Simulation summary

## hexagonal La2O3 (space group P-3m1), Ge on La's site, net spin 1 μB at charge 0 and 0 μB at charge -1, in a metastable form at charge 0
HISS results
remark: one charge is never the lowest (negative U); such values missed their lab check
emission width at 0 K (electron capture at charge 0): 0.56 eV

## OH at an tellurium site in freestanding monolayer 2H-WTe₂
HSE results
remark: the same atoms are lower as another defect; such values missed their lab check
transition level above valence band (+1/0): 0.62 eV
transition level below conduction band (+1/0): 0.90 eV
transition level relative to the vacuum level (+1/0): -4.37 eV